DFT (r2SCAN) run on tetragonal PdMn2Ge (P4/mmm) finished: density of states N(E) averaged over approximately E_F ± 0.2 eV = 0.485 states/eV per atom, ⟨v_F⟩ = 5.739 10⁵ m/s, DOS spin polarization near E_F = -9.41 %, maximum local spin moment = 4.071 μ_B